Calculated properties

formula; symmetry; case; functional; remark; result
Pt5AgSi; P4/mmm; (100) top surface, current in that plane and perpendicular to [010], single crystal with fully diffuse surfaces; r²SCAN + a Boltzmann size-effect model; "not checked against measurements; its bulk resistivity comes from a calculation that missed its lab check"; "ρ(295 K) of a square wire, w = h = 5 nm 30.8 μΩ cm; ρ(295 K) of a square wire, w = h = 10 nm 22.9 μΩ cm; ρ(295 K) of a square wire, w = h = 20 nm 18.9 μΩ cm"
F-covered Ge(100) at 15.6 F atoms/nm², starting from the clean p(2×2) buckled-dimer surface; -; reaction F(g) → F(surface), surface unit cell of 1.28 nm²; HSE06//r²SCAN+rVV10; "r2SCAN+rVV10 missed its lab check on metals; a rebuilt layer, which a real surface needn't reach"; ΔEr averaged over coverage from 0 to this value -4.13 eV
gaseous POI2⁻; -; singlet, anion of: diiodooxophosphorus; ωB97X-D3(BJ); -; "P–O separation 1.478 Å; P–I distance (center to ligand) 2.624 Å; θ_I-P-I 96 degrees; angle between the P–I and P–O bonds 106 degrees"
Si vacancy near the interface of SiO2 on 4H-SiC(11-20); -; 6.8 Å past interface 2 into 4H-SiC, position bonded to 4 carbon atoms; HISS; "one site in one model; the defect moves or rebonds away from this site; the same calculation in HSE06 missed its lab check"; "ε(+2/+1) − E_VBM, 4H-SiC 1.49 eV; ε(+1/0) − E_VBM, 4H-SiC 2.34 eV; ε(0/-1) − E_VBM, 4H-SiC 2.02 eV"
Pd2Si; P-62m; free-standing 0.58 nm diameter [2-1-10] nanowire, 12 atoms per repeat, as Pd8Si4; PBEsol on rescaled r²SCAN geometries; "not checked against measurements; partly reconstructed from the ideal cut"; "energy per atom relative to the bulk crystal at 0 K 1.135 eV per atom; excess energy per unit nominal surface area at 0 K 1.88 J/m²"
a-Si3N4 with 4.3 NH2/nm² and 4.3 NH/nm²; -; "bis(ethylcyclopentadienyl)ruthenium adsorbed on a full inhibitor layer of benzoic acid (bound by PhCOOH + NH2* → C7H5O2* + NH3; 4.3 per nm²), 1.16 nm² surface unit cell"; transition-state theory on optB88-vdW//r²SCAN+rVV10; "not checked against measurements; one patch of a glass that a learned potential made; the slab has a lower form; with estimated vibrations"; "Arrhenius activation energy of molecular desorption at 250 °C 0.81 eV; log10 k_des (k_des in s⁻¹) for desorption of the intact molecule at 150 °C 8.6; log10 k_des (k_des in s⁻¹) for desorption of the intact molecule at 250 °C 10.4; log10 k_des (k_des in s⁻¹) for desorption of the intact molecule at 350 °C 11.7"
antipolar Pbca-HfO2 with 9.38% of the host cations replaced by nickel and 4.69% of the oxygen sites left vacant to compensate; -; unstressed, disorder represented by a single Hf29Ni3O61 quasirandom cell; LDA; "not checked against measurements; an electronic state is unsure"; "smallest pseudocubic lattice constant 4.953 Å; intermediate pseudocubic lattice constant 5.011 Å; largest pseudocubic lattice parameter 5.123 Å"
gaseous InCl(OEt)⁻; -; singlet, anion of: chloro(ethoxo)indium; ωB97X-D3(BJ); -; "Hirshfeld charge of the indium atom 0.04 e; Hirshfeld charge of the chlorine atom -0.50 e; ethoxide ligand charge (Hirshfeld) -0.55 e"
antipolar orthorhombic (Pbca) Hf0.5Zr0.5O2 with Sb on 6.25% of the cation sites and compensating vacancies on 1.56% of the O sites; -; stress-free, one quasi-random Hf15Zr15Sb2O63 cell; PBEsol; not checked against measurements; "smallest pseudocubic lattice constant 5.016 Å; intermediate pseudocubic lattice constant 5.084 Å; largest pseudocubic lattice parameter 5.253 Å"
Au_Pt in free-standing monolayer 1T-PtSe2; -; -; HSE06; "a hybrid suits the metal reservoir poorly; not checked against measurements"; formation energy when neutral (from fcc Au and fcc Pt) 2.36 eV
SiOCH model surface of methylated a-SiO2 (2.8 Si-CH3/nm², 1.4 OH/nm²); -; dimethylbis(methylcyclopentadienyl)hafnium adsorbed, 1.45 nm² surface unit cell; r²SCAN+rVV10; "one patch of a glass that a learned potential made; the slab may have a lower form"; "closest H···H contact between the adsorbed molecule and the surface 1.83 Å; q_Bader of the adsorbed molecule 0.03 e"
elementary step Al(CH3)3* → Al(CH3)2* + CH3* over the Al termination of θ-CuAl2(001) in the presence of 2.2 preadsorbed acac ligands per nm²; -; 1.83 nm² cell, acac: acetylacetonate; harmonic transition-state theory on rev-vdW-DF2; "this method missed its lab check on clean surfaces' barriers; the surface itself rearranges; the layer rearranges into a higher form than its reference, and a lower one may exist; the layer has a lower arrangement that the search missed; the barrier may be too low, as DFT didn't follow the whole path; getting through the layer probably has a higher barrier"; 300 °C reverse rate constant per site at unit coverages, log10(k/s⁻¹) -0.9
amorphous In-Ga oxide (In:Ga = 1:1); -; "In atom (bonded to 5 O; 3.73 Å from the defect) at an O vacancy (charge 0; the missing O was bonded to 2 In and 1 Ga; nearest metals In at 1.6 Å, In at 1.8 Å, Ga at 2.2 Å, Ga at 3.6 Å and Ga at 3.7 Å)"; r2SCAN; "not checked against measurements; a learned potential made the glass; with the core hole its sign may differ"; "ΔEB(In 1s, initial state) with respect to the pristine-film In average 0.05 eV; In 1s BE shift (initial state only, same atom, defective minus pristine) -0.02 eV"
amorphous In-Ga-Zn oxide (In:Ga:Zn = 3:1:2); -; "O atom (bonded to 1 Ga and 3 Zn; 3.41 Å from the defect) at an O vacancy holding one H (charge +1; as H on metal; the missing O was bonded to 2 In and 1 Ga; nearest metals Ga at 1.8 Å, In at 2.2 Å, In at 2.4 Å, Ga at 3.4 Å and Zn at 3.5 Å)"; LAK on r²SCAN geometries; "such values missed their lab check; a learned potential made the glass"; nuclear quadrupole coupling constant C_Q of ¹⁷O 0.69 MHz
gas-phase dissociation TiCp(OH) → TiCp + OH; -; -; B2GP-PLYP-D3(BJ)//ωB97X-D3(BJ); "not checked against measurements; a ground state's spin is unsure"; energy required to break the bond at T = 0 K 5.53 eV
zinc-blende GeSi; F-43m; Co on Ge's site, ordered model, charge -1, no free-carrier scattering, 1e20 defects/cm³; r²SCAN + T-matrix and Boltzmann transport; "this method missed its lab check on dopants that give free carriers; rough, as its electronic state depends on the k-points; the real, disordered material conducts heat much less well; rough, as its distortion may be an artifact of one k-point"; "average rate of phonon scattering by defects at 0.5 THz from bond-stiffness changes alone 0.15 ns⁻¹; average rate of phonon scattering by defects at 1 THz from bond-stiffness changes alone 3.4 ns⁻¹; average rate of phonon scattering by defects at 1.5 THz from bond-stiffness changes alone 38 ns⁻¹; average rate of phonon scattering by defects at 2 THz from bond-stiffness changes alone 200 ns⁻¹; average rate of phonon scattering by defects at 3 THz from bond-stiffness changes alone 64 ns⁻¹; average rate of phonon scattering by defects at 4 THz from bond-stiffness changes alone 61 ns⁻¹"
reaction Al(hfac)(CH3)* → Al(hfac)* + CH3* on Rh(111); -; hfac: hexafluoroacetylacetonate; harmonic transition-state theory on RPBE//rev-vdW-DF2; -; "log10(k1/s⁻¹), forward step, T = 200 °C 4.2; log10(k1/s⁻¹), forward step, T = 300 °C 5.6; log10(k1/s⁻¹), forward step, T = 400 °C 6.5; 300 °C reverse rate constant per site at unit coverages, log10(k/s⁻¹) 12.4"
gaseous InF2Cl⁻; -; doublet, anion of: chlorodifluoroindium; ωB97X-D3(BJ); -; ZPE 0.102 eV
amorphous InGaZnO4 cooled from the melt at 270 K/ps; -; "O atom (bonded to 1 Ga and 3 Zn; 3.23 Å from the defect) at an O vacancy (charge 0; the missing O was bonded to 2 In and 2 Zn; nearest metals In at 1.4 Å, Zn at 2.0 Å, Zn at 2.0 Å, Zn at 3.3 Å and Ga at 3.3 Å)"; r2SCAN; "such values missed their lab check; a learned potential made the glass; the structure isn't a minimum in HSE06; includes a lasting rearrangement of the glass"; "nuclear quadrupole coupling constant C_Q of ¹⁷O -3.29 MHz; EFG asymmetry parameter η 0.42"
the gas-phase dissociative ionization e⁻ + Ru(C6H6)2 → Ru(C6H6) + C6H6⁺ + 2 e⁻; -; -; r²SCAN-D4//ωB97X-D3(BJ); not checked against measurements; 0 K thermochemical limit for the reaction 11.06 eV
Si-Si bond oxidation by H2O2 in water (silicon cluster model SiH2(OH)-Si(SiH3)3); -; extra explicit H2O: 3, etchant: 1 mol/L, reaction type: multistep oxidation; ωB97M-V/C-PCM//B3LYP-D4; this method missed its lab check; "Gibbs free energy of the reactant complex relative to the separated reactants at 25 °C 25.1 kJ/mol; first transition-state free energy with respect to infinitely separated reactants (silicon–oxygen bond formation and hydrogen transfer, 25 °C) 77.2 kJ/mol; G_rel of intermediate 2 (adduct, 25 °C, reference: reactants at infinite separation) 37.4 kJ/mol; Gibbs energy of the third transition state relative to the separated reactants (Si-O forms, Si-Si breaks, O-O breaks and H transfer, 25 °C) 86.2 kJ/mol; Gibbs energy ΔG of the post-reactive complex relative to the reactants at infinite separation (25 °C) -481.2 kJ/mol"
surface reaction CH(ads) + O(ads) → OH(ads) + C(ads) on Ni(111); -; -; r²SCAN+rVV10//rev-vdW-DF2; the same calculation in rev-vdW-DF2 missed its lab check; reaction barrier referenced to the separately adsorbed reactants 1.79 eV
amorphous In-Zn oxide (In:Zn = 1:3); -; "O atom (bonded to 2 In and 2 Zn; 3.35 Å from the defect) (the lower in shift of 2 such) at interstitial H (charge -1; as a hydroxyl; nearest metals Zn at 2.3 Å, Zn at 2.4 Å, In at 2.7 Å, Zn at 2.7 Å and Zn at 2.8 Å)"; r2SCAN; "not checked against measurements; a learned potential made the glass; it may ionize in a larger cell; metals trap two of the electrons, and in HSE06 such forms are almost never as stable as charge +1; without the cell's charged background, about 0.2 eV higher per unit of positive charge; with the core hole its sign may differ"; "ΔEB(O 1s, initial state) with respect to the pristine-film O average -0.53 eV; O 1s BE shift (initial state only, same atom, defective minus pristine) -0.61 eV"
ReO2F2 → ReO2F + F (gas phase); -; -; B2GP-PLYP-D3(BJ)//ωB97X-D3(BJ); not checked against measurements; energy required to break the bond at T = 0 K 4.16 eV
Ga-Zn-O in the amorphous phase (Ga:Zn at. ratio 5:1); -; random atom, in the absence of defects; LAK ΔSCF on r²SCAN geometries; "not checked against measurements; a learned potential made the glass"; "highest of 4 site-resolved zinc 2p binding-energy shifts, with the zinc mean in the defect-free film taken as zero -0.13 eV; site-to-site variation (1σ) in the Zn 2p core-level shift across 4 sites 0.20 eV"
a free-standing (001) film of 6 cation layers cut from θ (C2/m) Al2O3; -; indexed on a 11.8 × 2.9 × 5.6 Å cell, 2×1 cell, with 2 × (O replaced by 2 F) on each face per 34 Å² cell; one-shot HSE06 on r²SCAN+rVV10 orbitals and geometries; not checked against measurements; "surface energy (mean of both faces, relative to the crystal and free HF and H2O at 0 K) -0.7 J/m²; energy relative to the bulk α (corundum, R-3c) phase and free HF and H2O at 0 K -80.6 meV per cation; energy of the crystal that it was cut from relative to the bulk α (corundum, R-3c) phase 45.1 meV per cation; oxygen-to-fluorine substitution energy of the bare film per O replaced by 2 F (reactant HF, byproduct H2O, negative if favorable) -3.263 eV; IE shift vs. bare film (from bulk Ev, avg. of both faces) 1.99 eV"
Ti; P63/mmc, no. 194; interstitial H, a further low-energy defect structure, 4 Ti adjacent to the H atom, which lies 1.76 Å from the closest ideal Ti site; r2SCAN; rough, from a coarse k-mesh; V_rel 3.7 Å³
O3 adsorbed on the clean Cu2O(111) surface; -; associative (non-dissociative) adsorption at 0.81 nm⁻²; r²SCAN+rVV10; "the gap nearly closes, so it's sensitive to the cell and method; distant slab atoms move, so it may depend on the cell's size; the surface is metastable, as it has a lower form"; E_slab+ads − E_slab − E_ads,free -2.68 eV
surface reaction CH3NHCH2_ads → CH3NHCH_ads + H_ads on single-crystal W(110); -; -; harmonic transition-state theory on r²SCAN+rVV10//rev-vdW-DF2; the same calculation in rev-vdW-DF2 missed its lab check on barriers; "log10(k1/s⁻¹), forward step, T = 200 °C 9.4; log10(k1/s⁻¹), forward step, T = 300 °C 10.1; log10(k1/s⁻¹), forward step, T = 400 °C 10.6; 300 °C reverse rate constant per site at unit coverages, log10(k/s⁻¹) 4.1"
gaseous Si(SiH3)Cl3; -; name: trichloro(silyl)silane; ωB97M-V without VV10//ωB97X-D3(BJ); -; electric dipole moment 1.54 D
TiAl; P4/mmm, no. 123; (111) cleavage, CuAu-I type, split between planes spaced 2.31 Å apart, Ti and Al in the top layer of each half; PBEsol on rescaled r²SCAN geometries; "not checked against measurements; may be of another magnetic state"; "relaxed cleavage energy (sum over both faces, 1×1 cell) 3.80 J/m²; rigid W_sep (both faces together, unrelaxed) 3.86 J/m²; ideal cleavage strength (rigid separation, estimated at the opening where the r2SCAN stress peaks) 24.2 GPa"
amorphous InGaZn4O7 with an amorphous HfO2 overlayer; -; mean line of the regular Hf atoms inside the amorphous HfO2 in a stack; PBEsol on HSE06 geometries; "one small model of the interface; the frozen core made Hf's shifts 21% too large in test molecules"; SD of the initial-state Hf 4f CLS over atomic sites 0.26 eV